Ca$_{2}$TlIn in Fm$\bar{3}$m by r2SCAN meta-GGA → modulus of rigidity 22 GPa, Young's modulus E 55 GPa